DFT results

According to DFT-r2SCAN, Er6MnBi2 (P-62m) has a shear modulus of 34 GPa and a Young's modulus of 85 GPa.
According to DFT-r2SCAN, Ca3Pd7As4 (C2/m) has a shear modulus of 39 GPa and a Young's modulus of 105 GPa.